ordered PbSe₀.₅Te₀.₅ (P-6m2, #187); HISS+SOC; mean atomic volume: 39.0 Å³/atom
ordered Sn₀.₅Ge₂.₅N₄ (F-43m, #216); DFT (LDA); mean atomic volume: 10.2 Å³/atom
CuAl₃As₂S₂ (P-4m2, #115); DFT (LDA); mean atomic volume: 19.9 Å³/atom
Al₂SbBi (P-4m2, #115); DFT (r2SCAN); mean atomic volume: 30.8 Å³/atom